At the HSE level, the point defect V(Al) (q = 0) (14-fold site) in Ru2NiCuAl2 intermetallic (P4mm, no. 99) (24 atoms per supercell, pure elements as reference) (remark: doubtful: it includes the strain energy of another functional's geometry) shows an energy of formation of 4.6 eV.

At the r²SCAN level, the point defect V(Si) (q = 0) in magnesium iridium silicide (Mg2IrSi2) (P4/mbm, no. 127) (40 atoms per supercell, pure elements as reference) shows an energy of formation of 2.7 eV.

According to r2SCAN+rVV10, the point defect V(Al) (q = 0) (site 2 of 4) in scandium indium aluminum nitride (Sc3InAl4N8) (Cm, no. 8) (32 atoms per supercell, pure elements as reference) (remark: doubtful: it includes the strain energy of another functional's geometry) has an energy of formation of 8.2 eV.

According to PET-MAD-S 1.6 (machine-learned potential), a neutral Sb-on-As antisite (site 2 of 2) in In8PAs6Sb (Fmm2) (32-atom cell, from the pure elements) has an energy of formation of 0.5 eV.